At the HSE06 level, Se on Si's site near the interface of pseudomorphic Si0.75Ge0.25 on Si(001) (2.0 Å into the Si from interface 1, at a site bonded to 4 Si) (remark: one site in one model) shows a total spin magnetic moment (q = +2) of 0.00 Bohr magnetons, a d(Se–Si), shortest bond of the Se atom, q = +2 of 2.500 Å and an intrinsic atomic orbital (IAO) partial charge of Se in charge state +2 of 0.05 e.

At the HSE06 level, P_In near the interface of Al$_{2}$O$_{3}$ on InP(001) with In termination (0.9 Å into the InP from interface 1, the upper cation-terminated (001) face of InP against Al2O3, at a site bonded to 2 O + 2 P) (remark: one site in one model) shows a total spin magnetic moment (q = 0) of 0.00 Bohr magnetons, a d(P–O), shortest bond of the P atom, q = 0 of 1.517 Å and an intrinsic atomic orbital (IAO) partial charge of P in charge state 0 of 1.48 e.

According to HSE06, a regular O atom (as a self-trapping site) near the interface of amorphous HfO2 on amorphous In3GaZn2O8 (1.3 Å into the amorphous In3GaZn2O8 from interface 1, at a site bonded to 1 Hf + 2 In) (remark: one site in one model) has a total spin magnetic moment (q = +1) of 1 Bohr magnetons and a largest Hirshfeld-projected spin on any one atom, an O atom, charge state +1 of 0.56 Bohr magnetons.

According to HSE06, an O vacancy plus 2 H near the a-HfO$_{2}$/a-SiO$_{2}$ heterointerface, model 2 (0.3 Å into the amorphous HfO2 from interface 1) (remark: one site in one model) has a total spin magnetic moment (q = 0) of 0.00 Bohr magnetons.

At the HSE06+D3(BJ) level, the S_O defect near the amorphous SiO$_{2}$/1L MoS$_{2}$ interface (7.0 Å into the amorphous SiO2 from interface 2, at a site bonded to 2 Si) (remark: one site in one model) shows a total spin magnetic moment (q = 0) of 0.00 Bohr magnetons, a d(S–Si), shortest bond of the S atom, q = 0 of 2.095 Å and an intrinsic atomic orbital (IAO) partial charge of S in charge state 0 of -0.44 e.

At the HSE06-D3(BJ) on r2SCAN+rVV10 geometries level, one O2 molecule on free-standing monolayer 1H-MoS2 with one Mo vacancy (dissociated and chemisorbed) (remark: one such state, which may not be the lowest) shows a total magnetic moment μ$_{tot}$ (spin contribution) of 2 Bohr magnetons and a calculated Γ–Γ electronic gap with 80 membrane atoms per supercell of 0.63 eV.

According to HSE06, substitutional C on an O site with added H near the amorphous Al$_{2}$O$_{3}$/amorphous InGaZn$_{4}$O$_{7}$ interface (0.3 Å into the amorphous Al2O3 from interface 1) (remark: one site in one model; the passivant doesn't stay bonded at the defect) has a total spin magnetic moment (q = +6) of 1 Bohr magnetons and a largest Hirshfeld-projected spin on any one atom, an C atom, charge state +6 of 0.54 Bohr magnetons.

At the HSE06 level, an O vacancy with added S near the interface of amorphous La2O3 on amorphous SiO2 (0.5 Å into the amorphous La2O3 from interface 1) (remark: one site in one model) shows a total spin magnetic moment (q = +1) of 1 Bohr magnetons, a d(S–Si), shortest bond of the S atom, q = +1 of 2.095 Å, an intrinsic atomic orbital (IAO) partial charge of S in charge state +1 of -0.37 e and a largest Hirshfeld-projected spin on any one atom, an O atom, charge state +1 of 0.62 Bohr magnetons.

According to HSE06, a Si vacancy near the Si$_{2}$N$_{2}$O/Si(001) interface (5.2 Å into the Si from interface 1, at a site bonded to 4 Si) (remark: one site in one model) has a total spin magnetic moment (q = 0) of 0.00 Bohr magnetons and a R$_{min}$(Si-Si) across the vacancy (charge 0) of 2.71 Å.

According to HSE06, a near-interface V_Ga for SiO$_{2}$ on polar-face GaN (0.6 Å into the GaN from interface 1, the Ga face, (0001), of GaN against SiO2, at a site bonded to 3 N + 1 O) (remark: one site in one model; the carrier is trapped on other atoms nearby) has a total spin magnetic moment (q = +2) of 1 Bohr magnetons, a R$_{min}$(N-N) across the vacancy (charge +2) of 1.09 Å and a largest Hirshfeld-projected spin on any one atom, an Ga atom, charge state +2 of 0.27 Bohr magnetons.

According to HSE06, interstitial O near the interface of HfO2/SiO2 on Si(110) (0.7 Å into the amorphous SiO2 from interface 1, the upper (110) face of Si against SiO2, bonded to 2 Si at charge 0, bonded to 2 Si at charge -2) (remark: one site in one model; the defect moves or rebonds away from this site) has a total spin magnetic moment (q = 0) of 0.00 Bohr magnetons, a d(O–Si), shortest bond of the O atom, q = 0 of 1.651 Å and an intrinsic atomic orbital (IAO) partial charge of O in charge state 0 of -0.91 e.

At the HSE06 level, C_i near the Al$_{2}$O$_{3}$/4H-SiC(0001) interface (4.0 Å into the amorphous Al2O3 from interface 2, the C face, (000-1), of 4H-SiC against Al2O3, bonded to 1 Al + 2 O at charge +2, bonded to 5 Al at charge -4) (remark: one site in one model) shows a total spin magnetic moment (q = -2) of 0.00 Bohr magnetons, a d(C–O), shortest bond of the C atom, q = -2 of 1.597 Å and an intrinsic atomic orbital (IAO) partial charge of C in charge state -2 of -0.76 e.